crystal  symmetry  system  functional  remark  result
InGa2B2As5  R3m  at 1.5 GPa  HSE06  -  mean atomic volume 19.7 A^3/atom
orthorhombic Cd4PbSe5  Imm2  applied [100]–[010] shear of +5.4%  DD-RSH-CAM+SOC  -  calculated energy band gap 2.13 eV
rhombohedral Pb4MgS5  R3m  -  HSE06  -  E_form -0.60 eV per atom
Cd2ZnSe2Te  I-4m2  -  HSE06  -  calculated energy band gap 1.41 eV
tetragonal TiLaAs  P4/nmm  -  HSEsol  -  lowest zone-center optical phonon frequency (negative if imaginary) 89.82 1/cm
tetragonal GaHg2NaTe4  I-42m  -  MACE-MPA-0 (machine-learned potential)  -  lowest zone-center optical phonon frequency (negative if imaginary) 16.05 1/cm
tetragonal Ru2ZrHfP2  P-4m2  -  PBEsol  without LO-TO splitting  highest-frequency Γ mode without LO–TO splitting 271 1/cm
orthorhombic IBr  Cmcm  in the ICl lattice  HSE06+D3  -  nearest-neighbor distance averaged over all atoms 2.683 angstrom; average Br-site bond length (2 nearest neighbors) 2.683 angstrom